DFT results

AuAgIn (I4mm) was studied in GGA-PBEsol, where its frequency of the lowest Γ-point optical mode (negative values denote imaginary frequencies) equals 95.05 cm⁻¹.
Sr5Ca2 (C2/m) was studied in GGA-PBEsol, where its frequency of the lowest Γ-point optical mode (negative values denote imaginary frequencies) equals 49.15 cm⁻¹.